Calculated properties

Calculations on a (11-20) slab of CaNbB4 (~8 Å thick, outermost Ca replaced by Mg) with HISS yield a density of states within about 0.2 eV of the Fermi level of 0.276 states/eV per atom.
With PBEsol, we obtain for the (110) face of Sc4O (Cmce, No. 64) (film 11.2 angstroms in thickness) a density of states within about 0.2 eV of the Fermi level of 1.546 states/eV per atom.
With r2SCAN, we obtain for the (100) face of ordered Ta3W0.5Mo0.5 (I4/mmm, No. 139) (film 4.6 angstroms in thickness) (remark: doubtful) a density of states within about 0.2 eV of the Fermi level of 1.447 states/eV per atom.
With LDA, we obtain for a sheet of CoO2 (R-3m) (4 layers) a density of states within about 0.2 eV of the Fermi level of 0.876 states/eV per atom, a spin polarisation near the Fermi level of -46.86 % and a largest spin moment on one atom of 0.634 μB.
With HSEsol, we obtain for the (101) face of Mg2La3Ag (P4/mmm, No. 123) (film 11.0 angstroms in thickness) a density of states within about 0.2 eV of the Fermi level of 0.795 states/eV per atom.
With HISS, we obtain for the (001) face of TiCoP (Pnma, No. 62) (film 6.8 angstroms in thickness) a density of states within about 0.2 eV of the Fermi level of 0.235 states/eV per atom.
Calculations on the (10-10) face of MgSc2B6 (P6/mmm, No. 191) (film 9.3 angstroms in thickness) with WC yield a density of states within about 0.2 eV of the Fermi level of 0.247 states/eV per atom.
Calculations on Zr3Ir2NiZnAl2 (Amm2, No. 38) with BEEF-vdW yield a density of states within about 0.2 eV of the Fermi level of 0.630 states/eV per atom.